| Crystal | Symmetry | Theory | Result |
|---|---|---|---|
| Na4SI2 | I4/mmm | HSEsol | volume 31 Å³ per atom |
| Bi2Pb2O4Te | I4/mmm | HSE06 hybrid DFT | decomposition energy ΔEd (compound minus competing phases) 35 meV/atom |
| NiLa3 | Pnma | GGA-PBE | magnetic moment per atom 0.0 Bohr magnetons per atom |
| NiHPO4·3H2O | P1 | r2SCAN+U+rVV10 | volume 8 Å³ per atom |
| Mn2ON | Cm | r2SCAN+rVV10 | volume 12 Å³ per atom |
| Al3GaTe6 | P1 | r2SCAN meta-GGA | ρ_calc 4.69 g/cm3; decomposition energy ΔEd (compound minus competing phases) 10 meV/atom; atomisation energy per atom 3.24 eV atom⁻¹ |
| TaHfLuO6 | Cc | r2SCAN meta-GGA | theoretical bandgap energy 4.2 eV |
| Sn2B2O3Te2 | P3 | r2SCAN+rVV10 | volume 22 Å³ per atom |